First-principles data

[GGA-PBEsol] tetragonal perovskite BaTiO₃ (remark: doubtful): hole effective mass (harmonic mean over directions) = 1.226 mₑ